First-principles data

Within vdW-DF-cx, ε-FeSi-type nickel monosilicide is found to have an electronic density of states near the Fermi level (within about 0.2 eV) of 0.341 states/eV per atom.

Within r2SCAN meta-GGA, the (100) face of monoclinic Ru₂CuAl₆ (space group C2/m, monoclinic) (t_film = 4.2 Å) is found to have an electronic density of states near the Fermi level (within about 0.2 eV) of 0.440 states/eV per atom.

The (001) surface of NiBi2 (space group C2/m) (10.9 Å film) was studied in DFT-LDA, where its electronic density of states near the Fermi level (within about 0.2 eV) equals 0.532 states/eV per atom.

The (10-10) surface of NiAs-type CrTe (space group P63/mmc) (7.0 Å film) was studied in DFT-LDA, where its electronic density of states near the Fermi level (within about 0.2 eV) equals 0.457 states/eV per atom, its spin polarisation near the Fermi level equals 29.39 % and its largest local spin magnetic moment μ_spin equals 4.118 μB.